DFT results

Hf2CrZn in P4/mmm | DFT-r2SCAN | CIELAB lightness L* 76 | redness (a*) 2 | color parameter b* 0.00 | metric chroma C*ab 2
MoAt3 in P63/mcm | r2SCAN+rVV10 | E above hull 33 meV per atom | density 7.79 g/cm^3 | formation energy per atom including spin-orbit coupling -0.007 eV per atom
Nb2RhTe6 in C2/m | r2SCAN+rVV10 | CIELAB lightness L* 69 | redness (a*) 1 | color parameter b* -2 | metric chroma C*ab 2
Y4GaSnO in Cmcm | DFT-r2SCAN | formation enthalpy -1.39 eV per atom
C16H18BrNO4 in P21 | r2SCAN+rVV10 | E above hull 297 meV per atom | E_coh 4.74 eV per atom | density 1.58 g/cm^3
TiZn2Al5 in C2/m | DFT-r2SCAN | G 45.0 GPa | modulus of elasticity in tension 114 GPa | Poisson ratio 0.27 | density 4.11 g/cm^3 | bulk modulus 75.1 GPa | universal anisotropy index A^U 3.0
Ca6AlCr3Si6O24 in C2/c | r2SCAN+U | avg. Bader charge (Ca) 1.61 e | avg. Bader charge (Al) 2.61 e | avg. Bader charge (Cr) 1.93 e | avg. Bader charge (Si) 3.30 e | avg. Bader charge (O) -1.58 e
Ba2CoF6 in I4/mmm | r2SCAN+U shifted to the HSE06 gap | direct absorption edge (α = 1 μm⁻¹) 6.93 eV | calculated blueshift of the absorption onset from the bandgap 1.92 eV | direct absorption edge (α = 10 μm⁻¹) 7.00 eV | α_direct at λ = 589 nm 0.00 per μm | maximum theoretical PV efficiency for a 0.5-micrometer-thick absorber (direct absorption only) 0.0 %
La6N3S4Cl in Pnma | DFT-r2SCAN | minimum La–N interatomic distance 2.19 Å | minimum La–S interatomic distance 2.79 Å | minimum La–Cl interatomic distance 3.06 Å
NiRhAu2 in P4mm | DFT-r2SCAN | Ni-site μ_spin magnitude (incl. SOC) 0.94 μ_B | Rh-site μ_spin magnitude (incl. SOC) 0.90 μ_B | total spin magnetization with SOC 1.80 μB per formula unit
WPt6Ga in P4/mmm | DFT-r2SCAN | intraband plasma frequency 2.95 eV | r.m.s. Fermi speed 2.95 ×10⁵ m/s | ρλ 18.6 ×10⁻¹⁶ Ω m² | minimum plasma frequency 1.77 eV | maximum Drude plasma frequency 3.39 eV | resistivity–mean free path product along the best axis 14.2 ×10⁻¹⁶ Ω m²
C14H12INTe in P-1 | r2SCAN+rVV10 | Te 5s electron count per atom (filled states) 1.8 | tellurium 5s band centre (filled states only, valence band top at zero) -10.07 eV | Te 5p electron count per atom (filled states) 3.5 | tellurium 5p band centre (filled states only, valence band top at zero) -2.27 eV | I 5p electron count per atom (filled states) 5.4 | iodine 5p band centre (filled states only, valence band top at zero) -1.02 eV
lanthanum diarsenide (LaAs2) in Cmce | r2SCAN+rVV10 | formation enthalpy -1.19 eV per atom
SrNiSb in P63/mmc | r2SCAN+rVV10 | Ni 3d electron count per atom (filled states) 9.0 | Ni 3d-band center vs. EF (occupied states) -1.27 eV | Sb 5s electron count per atom (filled states) 1.7 | Sb 5s-band center vs. EF (occupied states) -9.42 eV | Sb 5p electron count per atom (filled states) 4.3 | Sb 5p-band center vs. EF (occupied states) -2.63 eV
Sr2Ni2Zn15 in R-3m | DFT-r2SCAN | electric field gradient Vzz at Sr -0.19 ×10²¹ V/m² | asymmetry parameter of the electric field gradient at Sr 0.00 | magnitude of the Sr quadrupole coupling constant 1.40 MHz | frequency of the uppermost Sr NQR line 0.233 MHz | electric field gradient Vzz at Ni -1.61 ×10²¹ V/m² | asymmetry parameter of the electric field gradient at Ni 0.00
Fe4Rh5Ir4 in I4/m | DFT-r2SCAN | formation enthalpy -0.09 eV per atom